Simulation summary

compound & space group & case & functional & remark & result \\
\hline
rhombohedral Mo2Ru4CuAl & R-3m & - & SevenNet-l3i5 (machine-learned potential) & without LO-TO splitting & highest phonon wavenumber at q = 0 (without LO–TO splitting) 316 cm-1 \\
orthorhombic HfTi2Cu4Si4 & Imm2 & - & PBEsol & - & E_f -0.52 eV per atom \\
monoclinic Cd7SSe2Te4 & Cm & Mn incorporated on the Cd sublattice (Mn_{Cd}) (site 4 of 7), 1/14 substitution & HSE06 & - & computed widest gap in the density of states around EF 1.327 eV; computed energy gap between occupied and unoccupied states 1.327 eV; cell spin magnetic moment 5 μ_B; highest spin magnetic moment among all atomic sites 4.505 μ_B \\
Ta3W2N5 & P-6m2 & neutral N vacancy (site 2 of 3), 40-atom cell, from the pure elements & PBEsol & - & formation energy 2.10 eV \\